formula  space group  system  method  remark  energy of substitution [eV]
scandium copper tin sulfide ScCuSnS3  No. 11  Hg(Cu) center, substituted fraction x = 1/6  LDA  doubtful: it includes the strain energy of another functional's geometry  1.45
V3Cr4 intermetallic  No. 148  Ta(V) center, substituted fraction x = 1/12  PET-OMat-S (machine-learned potential)  -  0.47
zinc tungsten nitride Zn3WN4  No. 31  Au(Zn) center (site 2 of 2), substituted fraction x = 1/12  PET-OMat-S (machine-learned potential)  -  3.15
PdCoGe2Si2  No. 160  Sn(Si) center (4-fold site), substituted fraction x = 1/8  optB86b-vdW  doubtful: it includes the strain energy of another functional's geometry  0.27